Simulation summary

We ran r2SCAN on V2CoIrSi2 in Pm and found that its hole effective mass along b is 1.1 m_0, its m_h at 10° to [100] is 1.1 m_0 and its hole effective mass at 10° from the normal to the ab plane is 1.8 m_0.